[r2SCAN with spin–orbit coupling] K2NiF4-type K2MnF4: orbital moments (spins along c, Mn) = 0.002 μB, orbital moments (spins along [110], Mn) = 0.002 μB
[r2SCAN with spin–orbit coupling] orthorhombic V3CrIr4 [Cmmm, No. 65]: magnetic anisotropy constant = 0.65 MJ/m³, magnetic anisotropy energy = 0.11 meV per magnetic atom
[HSE06 with spin–orbit coupling] trigonal Li2CeP2 [P-3m1, No. 164] (remark: The electrons are so heavy that they may hop rather than move in bands, which the calculation assumes): undoped conductivity over relaxation time (a, 900 K) = 0.0069 ×10¹⁸ per Ω m s, undoped conductivity over relaxation time (c, 900 K) = 0.0048 ×10¹⁸ per Ω m s
[r2SCAN] BaLa2Pt [R3m]: nearest neighbours (La–Pt) = 2.94 Å, nearest neighbours (Ba–La) = 4.28 Å
[r2SCAN] tetragonal CuMn2GeS4 [I-42m, No. 121]: rms displacement along one axis at 298 K (Cu) = 0.142 Å, rms displacement along one axis at 298 K (Mn) = 0.126 Å, rms displacement along one axis at 298 K (Ge) = 0.113 Å, rms displacement along one axis at 298 K (S) = 0.123 Å
[r2SCAN+rVV10] monoclinic Y4OsCl4 [C2/c, No. 15], Mössbauer signal from 189Os nuclei: quadrupole coupling (Os) = 10.90 mm/s, field gradient Vzz (Os) = 15.3 ×10²¹ V/m², field gradient's asymmetry (Os) = 0.13
[r2SCAN] D019 MoIr3: quadrupole coupling size (Ir) = 75.2 MHz, highest NQR line (Ir) = 38.4 MHz
[r2SCAN] trigonal SrMg2(PO4)2 [P-3, No. 147], at 300 K: frequency below which heat is carried in 100 nm grains (50%) = 80 cm-1